Calculated properties

- diffusion of the N vacancy along the Σ11 (113)[1-10] symmetric tilt grain boundary in rock-salt TiN: DFT (PBEsol) (remark: not checked against measurements) ΔE_seg (reference: same defect in bulk TiN, negative = segregation favored) 0.07 eV